First-principles data

- Al2O3(1-102) (α phase, hydroxylated, terminal OH: 4.1 nm⁻², bridging OH: 4.1 nm⁻²), Cl atom (bonded to Al of the surface; accepting 2 H bonds from O) of reacted SiMe3Cl (split into C3H9Si (on O) and Cl (on Al)), surface coverage 0.82 nm⁻²: r2SCAN ΔSCF on r2SCAN+rVV10 geometries (remark: its lab check passed, but had no case like this; other products may be lower) BE(Cl 2p3/2) relative to E_vac of the surface prior to adsorption (single-line experimental calibration) 203.63 eV
- bare Ta(110), Cl atom (in Cl3W; bonded to W, and to 3 Ta of the surface; one of 3 alike) of the adsorbed product of the step WCl4* → WCl3* + Cl* (earlier: WCl5 dissociates at its bond to Cl), coverage 0.81 per nm²: RPBE ΔSCF on r2SCAN+rVV10 geometries (remark: its lab check passed, but had no case like this; the product may have lower forms) BE(Cl 2p3/2) relative to the Fermi edge with single-line experimental calibration 200.12 eV
- clean c-TaN(100) with a distorted structure, Cl atom (bonded to Ta) of intact adsorbed TaCl5, surface coverage 0.65 nm⁻²: r2SCAN ΔSCF on r2SCAN+rVV10 geometries (remark: its lab check passed, but had no case like this; the thin slab distorts; the surface is metastable, as it has a lower form; the slab is probably too thin, so it may be 0.4 eV off; a charge-transfer final state, so the main line may lie higher) BE(Cl 2p3/2) relative to the Fermi edge with single-line experimental calibration 197.73 eV
- clean (111) surface of rhodium, Cl atom (bonded to 3 Rh of the surface) of reacted SiHCl3 (split into Cl2Si (on Rh), H (on Rh) and Cl (on Rh)), surface coverage 1.01 nm⁻²: PBEsol ΔSCF on r2SCAN+rVV10 geometries (remark: its lab check passed, but had no case like this; other products may be lower) BE(Cl 2p3/2) relative to the Fermi edge with single-line experimental calibration 198.73 eV
- hydroxylated wurtzite ZnO(0001), with 5.6 bridging OH per nm², Cl atom (bonded to Si; accepting an H bond from O) of intact adsorbed SiH2Cl2, coverage 0.92 per nm²: HSE06 ΔSCF on r2SCAN+rVV10 geometries (remark: its lab check passed, but had no case like this; the slab has an unscreened polarization field; the slab's own field lowers the top's lines by roughly 0.2 eV against the substrate's; at best metastable, as a reacted form is lower; a bond of the surface opens) BE(Cl 2p3/2) relative to E_vac of the surface prior to adsorption (single-line experimental calibration) 201.46 eV
- bare GaN (10-10) substrate, Cl atom (in CH3AlCl; bonded to Al, and to Ga of the surface) of reacted AlMe2Cl (split into CH3AlCl (on Ga and N) and CH3 (on Ga)), surface coverage 1.01 nm⁻²: r2SCAN ΔSCF on r2SCAN+rVV10 geometries (remark: its lab check passed, but had no case like this; other products may be lower) BE(Cl 2p3/2) relative to E_vac of the surface prior to adsorption (single-line experimental calibration) 204.48 eV
- amorphous SiO2 with 4.1 F per nm², Cl atom (bonded to Al) of intact adsorbed AlMe2Cl, coverage 0.69 per nm²: HSE06 ΔSCF on r2SCAN+rVV10 geometries (remark: its lab check passed, but had no case like this; one small patch, and a learned potential made the glass; the surface is metastable, as it has a lower form; at best metastable, as a reacted form is lower) BE(Cl 2p3/2) relative to E_vac of the surface prior to adsorption (single-line experimental calibration) 204.41 eV
- Ir(111), with a quarter layer of O in fcc hollows (2×2), Cl atom (bonded to Nb, and to Ir of the surface; one of 2 alike) of intact adsorbed NbCl5, coverage 0.98 per nm²: PBEsol ΔSCF on r2SCAN+rVV10 geometries (remark: its lab check passed, but had no case like this; partly dissociated, with a bond stretched by over 18%; at best metastable, as a reacted form is lower; a bond of the surface opens) BE(Cl 2p3/2) relative to the Fermi edge with single-line experimental calibration 197.90 eV
- adsorbate-free β-Si3N4(10-10), Cl atom (bonded to Si, and to Si of the surface) of intact adsorbed SiCl4, surface coverage 0.76 nm⁻²: HSE06 ΔSCF on r2SCAN+rVV10 geometries (remark: its lab check passed, but had no case like this; at best metastable, as a reacted form is lower) BE(Cl 2p3/2) relative to E_vac of the surface prior to adsorption (single-line experimental calibration) 207.34 eV
- Si0.5Ge0.5(100)-(2×1), with one Cl on each dimer atom, surface Cl atom (bonded to Si and Ge; 0.8 Å below the adsorbate-free surface's top heavy atom) beside intact adsorbed O2, coverage 0.82 per nm²: HSE06 ΔSCF on r2SCAN+rVV10 geometries (remark: one random arrangement of the alloy; at best metastable, as a reacted form is lower; a bond of the surface opens) BE(Cl 2p3/2) relative to E_vac of the surface prior to adsorption (single-line experimental calibration) 205.68 eV
- monoclinic ZrO2(-111) hydroxylated to 4.5 bridged OH groups/nm², Cl atom (bonded to Si; accepting an H bond from O) of intact adsorbed Si(nPr)Cl3, surface coverage 0.75 nm⁻²: HSE06 ΔSCF on r2SCAN+rVV10 geometries (remark: its lab check passed, but had no case like this; partly dissociated, with a bond stretched by over 18%; at best metastable, as a reacted form is lower; a bond of the surface opens) BE(Cl 2p3/2) relative to E_vac of the surface prior to adsorption (single-line experimental calibration) 203.02 eV
- hydroxylated monoclinic HfO2(-111) surface (2.3 terminal OH/nm², 2.3 bridging OH/nm²), Cl atom (bonded to Si, and to Hf of the surface) of intact adsorbed SiCl2, surface coverage 0.76 nm⁻²: r2SCAN ΔSCF on r2SCAN+rVV10 geometries (remark: its lab check passed, but had no case like this; at best metastable, as a reacted form is lower) BE(Cl 2p3/2) relative to E_vac of the surface prior to adsorption (single-line experimental calibration) 203.58 eV
- hydroxylated hexagonal La2O3(0001) (10.0 OH/nm²), Cl atom (in AlCl2; bonded to Al; accepting an H bond from O; one of 2 alike) of the adsorbed product of the step O-H* + AlCl3 → O-AlCl2* + HCl, surface coverage 0.83 nm⁻²: r2SCAN ΔSCF on r2SCAN+rVV10 geometries (remark: its lab check passed, but had no case like this; one of several forms of this termination; the surface is metastable, as it has a lower form; the product may have lower forms; a little less sure, as it converged slowly) BE(Cl 2p3/2) relative to E_vac of the surface prior to adsorption (single-line experimental calibration) 203.02 eV
- Si(111) surface with each outermost Si atom capped by one H atom, Cl atom (in ClOS; bonded to S) of reacted SOCl2 (split into ClOS (on Si) and Cl (on Si)), surface coverage 0.87 nm⁻²: HSE06 ΔSCF on r2SCAN+rVV10 geometries (remark: its lab check passed, but had no case like this; other products may be lower; less sure, as electrons probably drifted into a level that the hole pulls down) BE(Cl 2p3/2) relative to E_vac of the surface prior to adsorption (single-line experimental calibration) 204.65 eV
- clean bixbyite In2O3(111) surface, Cl atom (in Cl3Si; bonded to Si; Cl-Si 2.01 Å; one of 2 alike) of reacted SiCl4 (split into Cl3Si (on O) and Cl (on In)), surface coverage 0.56 nm⁻²: HSE06 ΔSCF on r2SCAN+rVV10 geometries (remark: its lab check passed, but had no case like this; other products may be lower) BE(Cl 2p3/2) relative to E_vac of the surface prior to adsorption (single-line experimental calibration) 205.71 eV
- W(110) slab with a p(2×1) array of O adatoms in threefold-coordinated hollows (½ monolayer), Cl atom (in Cl3Hf; bonded to Hf, and to 2 W of the surface) of the adsorbed product of the step HfCl4 → HfCl3* + Cl*, surface coverage 0.88 nm⁻²: PBEsol ΔSCF on r2SCAN+rVV10 geometries (remark: its lab check passed, but had no case like this; the product may have lower forms) BE(Cl 2p3/2) relative to the Fermi edge with single-line experimental calibration 199.00 eV
- bare C54-TiSi2(001), Cl atom (bonded to Ti of the surface) of reacted SiMe2Cl2 (split into C2H6ClSi (on Si and Ti) and Cl (on Ti)), coverage 0.64 per nm²: PBEsol ΔSCF on r2SCAN+rVV10 geometries (remark: its lab check passed, but had no case like this; the thin slab distorts; the surface is metastable, as it has a lower form; other products may be lower) BE(Cl 2p3/2) relative to the Fermi edge with single-line experimental calibration 198.20 eV
- bare AlN (10-10) substrate, Cl atom (in Cl3Si; bonded to Si, and to Al of the surface; Cl-Si 2.24 Å, Cl-surface Al 2.34 Å) of the adsorbed product of the step Si2Cl6 → SiCl3* + SiCl3* (SiCl3 = trichlorosilyl), surface coverage 1.08 nm⁻²: HSE06 ΔSCF on r2SCAN+rVV10 geometries (remark: its lab check passed, but had no case like this; the product may have lower forms) BE(Cl 2p3/2) relative to E_vac of the surface prior to adsorption (single-line experimental calibration) 204.73 eV
- clean (100) surface of copper, Cl atom (in Cl2HSi; bonded to Si, and to Cu of the surface) of reacted SiHCl3 (split into Cl2HSi (on Cu) and Cl (on Cu)), surface coverage 0.99 nm⁻²: PBEsol ΔSCF on r2SCAN+rVV10 geometries (remark: its lab check passed, but had no case like this; other products may be lower) BE(Cl 2p3/2) relative to the Fermi edge with single-line experimental calibration 198.95 eV
- clean (111) surface of gold, Cl atom (bonded to 3 Au of the surface) of the adsorbed product of the step MoO2Cl2 → MoO2Cl* + Cl*, surface coverage 0.86 nm⁻²: PBEsol ΔSCF on r2SCAN+rVV10 geometries (remark: its lab check passed, but had no case like this; the real surface's full reconstruction is left out; the product may have lower forms) BE(Cl 2p3/2) relative to the Fermi edge with single-line experimental calibration 197.60 eV
- adsorbate-free Ge(100) with buckled Ge-Ge dimers in a p(2×2) arrangement, Cl atom (in Cl3Ti; bonded to Ti; Cl-Ti 2.17 Å) of the adsorbed product of the step TiCl4 → TiCl3* + Cl*, surface coverage 0.78 nm⁻²: PBEsol ΔSCF on r2SCAN+rVV10 geometries (remark: its lab check passed, but had no case like this; the product may have lower forms; less sure, as electrons probably drifted into a level that the hole pulls down) BE(Cl 2p3/2) relative to E_vac of the surface prior to adsorption (single-line experimental calibration) 203.43 eV
- clean (110) surface of niobium, Cl atom (bonded to 3 Nb of the surface) of the adsorbed product of the step MoCl5 → MoCl4* + Cl*, surface coverage 0.81 nm⁻²: r2SCAN ΔSCF on r2SCAN+rVV10 geometries (remark: its lab check passed, but had no case like this; the product may have lower forms) BE(Cl 2p3/2) relative to the Fermi edge with single-line experimental calibration 199.55 eV
- bare CoSi2(111), ending in a Si-Co-Si trilayer, Cl atom (bonded to Si of the surface) of reacted WOCl4 (split into Cl2OW (on Co and Si), Cl (on Si) and Cl (on Co and Si)), coverage 0.91 per nm²: r2SCAN ΔSCF on r2SCAN+rVV10 geometries (remark: its lab check passed, but had no case like this; other products may be lower) BE(Cl 2p3/2) relative to the Fermi edge with single-line experimental calibration 199.03 eV
- bare 4H-SiC(11-20), Cl atom (in BCl2; bonded to B, and to Si of the surface) of reacted BCl3 (split into BCl2 (on C and Si) and Cl (on Si)), surface coverage 0.93 nm⁻²: r2SCAN ΔSCF on r2SCAN+rVV10 geometries (remark: its lab check passed, but had no case like this; other products may be lower) BE(Cl 2p3/2) relative to E_vac of the surface prior to adsorption (single-line experimental calibration) 206.29 eV
- clean (111) surface of platinum, Cl atom (bonded to 3 Pt of the surface) of the adsorbed product of the step MoOCl4 → MoOCl3* + Cl*, surface coverage 0.94 nm⁻²: RPBE ΔSCF on r2SCAN+rVV10 geometries (remark: its lab check passed, but had no case like this; the program warned about the relaxation's electronic state; the product may have lower forms) BE(Cl 2p3/2) relative to the Fermi edge with single-line experimental calibration 198.49 eV
- bare TiN (100) substrate, Cl atom (bonded to Ti of the surface) of reacted PCl3 (split into Cl2P (on Ti) and Cl (on Ti)), surface coverage 0.86 nm⁻²: r2SCAN ΔSCF on r2SCAN+rVV10 geometries (remark: its lab check passed, but had no case like this; other products may be lower) BE(Cl 2p3/2) relative to the Fermi edge with single-line experimental calibration 198.02 eV
- GaAs(110) slab with each top Ga terminated by a single OH and each top As by a single H, Cl atom (in Cl5Si2; bonded to Si; one of 5 alike) of the adsorbed product of the step O-H* + Si2Cl6 → O-Si(SiCl3)Cl2* + HCl (SiCl3 = trichlorosilyl), surface coverage 0.74 nm⁻²: r2SCAN ΔSCF on r2SCAN+rVV10 geometries (remark: its lab check passed, but had no case like this; the surface is metastable, as it has a lower form; the product may have lower forms) BE(Cl 2p3/2) relative to E_vac of the surface prior to adsorption (single-line experimental calibration) 205.29 eV